Simulation summary

formula & symmetry & case & functional & remark & result \\
\hline
LaRhSiN & No. 129 & - & PET-OMat-S (machine-learned potential) & - & cell volume per atom 16.6 Å³/atom \\
Be3MgSeTe3 & R3m & -0.8% uniaxial strain along [0001] & r2SCAN-L & - & calculated energy band gap 1.89 eV \\
Ru₂Ni₃Ag & No. 123 & - & GGA-PBEsol & - & ΔHf 0.18 eV per atom \\
Na2RaSiS4 & I-42m & - & HSE & - & calculated minimum direct band gap 4.087 eV \\
PtRhB₂ & No. 119 & at 4.5 GPa & r²SCAN & - & D(E) averaged from about 0.2 eV below to about 0.2 eV above EF 0.450 states/eV per atom; average Fermi velocity 5.016 10⁵ m/s \\
Sr3ZnGa3Si2 & P-62m & - & r²SCAN & - & ΔHf -0.36 eV per atom \\
RbFeS₂ & No. 15 & - & MACE-MPA-0 (machine-learned potential) & - & ΔHf -0.78 eV per atom \\
HfNbF₆ & No. 225 & - & SCAN+rVV10 & doubtful: a missing or small moment may come from starting with too little spin, or none & ΔHf -3.19 eV per atom \\
Nb₂RuCo & No. 123 & - & GGA-PBEsol & without LO-TO splitting & top zone-centre optical mode 254 1/cm \\
ordered Sr₀.₇₅Ca₀.₂₅Cl₂ & No. 221 & - & evGW@r2SCAN & - & calculated energy band gap 8.17 eV \\
ordered ZnSnP₁.₅Sb₀.₅ & No. 5 & - & PBEsol+D3(BJ) & - & ΔHf -0.08 eV per atom \\
Ca₂Mn₂Ge₂C & No. 12 & - & r²SCAN & doubtful: the run may have ended in a false, metastable or unconverged electronic or spin state & average first-shell bond length around the Mn site 1.841 Å \\
ordered K₂NaP₀.₅Sb₀.₅ & No. 187 & - & r²SCAN & - & lowest zone-center optical phonon frequency (negative if imaginary) 54.23 1/cm \\
TaNi6Sn & P4/mmm & -2% biaxial strain in the (110) plane & r²SCAN & without LO-TO splitting & top zone-centre optical mode 278 1/cm \\
Nb5Mo & Cmmm & - & GGA-PBEsol & - & D(E) averaged from about 0.4 eV below to about 0.4 eV above EF 1.188 states/eV per atom; maximum zone-centre phonon frequency ω_max of the modelled cell 237.1 1/cm \\
MgCdPd₃Si & No. 160 & - & BEEF-vdW & - & D(E) averaged from about 0.4 eV below to about 0.4 eV above EF 0.297 states/eV per atom \\